Calculated properties

Co₇CuNbTa₃ (P3m1), +4.5% shear, axes [11̄00] and [0001]
functional: MGGAC
density of states within about 0.4 eV of the Fermi level: 0.920 states/eV per atom
spin polarisation near the Fermi level: 14.74 %
largest spin moment on one atom: 1.566 μB

carbon dioxide phase III
functional: HSE06+D3
density: 1.607 g/cm³
mean distance to the nearest neighbour: 1.162 Å
lattice constant c: 6.561 Å
mean distance from the O site to its first shell of neighbours: 1.162 Å
measured: CO2 (dry ice, Pa-3): density 1560 kg/m³

Al₄GeRu₆Si (C2/m)
functional: TM
volume: 13.0 Å³ per atom

MoRu₂ (C2/m), uniaxially strained by +1% along [100]
functional: r²SCAN
lattice constant a: 10.07 Å
lattice constant b: 2.721 Å
lattice constant c: 6.444 Å
density: 11.57 g/cm³
mean distance to the nearest neighbour: 2.641 Å
shortest distance from Ru to its first shell of neighbours: 2.630 Å